Simulation summary

YSc3AlN5 in Cm was studied in PET-OMAD-S (machine-learned potential) (remark: without LO-TO splitting), where its highest Γ-point phonon frequency equals 659 1/cm.

Within GW (G0W0 from PBE), zinc-blende cadmium sulfide in F-43m, no. 216 (+0.75% biaxial strain in the (110) plane) is found to have a calculated band gap Eg of 1.9 eV. In the lab, unstrained CdS (sphalerite, F-43m) shows a band gap of 2.42 eV (298 K).